Simulation summary

With a mean-field microkinetic model on optB88-vdW//rev-vdW-DF2 (worse than guessing on published processes), we obtain for thermal ALD Rh on Rh(111), pulse sequence RhH(PF₃)₄ → 1,3-cyclohexadiene (doses: 10 Pa for 2 s then 100 Pa for 10 s, with 5 s purges, chd: 1,3-cyclohexadiene) (remark: this model missed its lab check; no growth of Rh, with solid C favoured; that may be false, as this functional puts deposition too far uphill; the precursor alone deposits more if its residues can form a compound) a net Rh atom uptake per ALD cycle at 400 °C of 0.028 atoms/nm².